| crystal | system | method | remark | 1-standard-deviation spread of the O 1s XPS chemical shift over 30 sites [eV] |
|---|---|---|---|---|
| amorphous Ga-Zn oxide (Ga:Zn = 1:5) | hydroxyl's O at interstitial H (charge -1; with two electrons trapped on metals) | LAK ΔSCF on r2SCAN geometries | a learned potential made the glass; some sites may ionize in a larger cell; most sites include a lasting rearrangement of the glass; most sites are probably less stable than at charge +1 | 0.43 |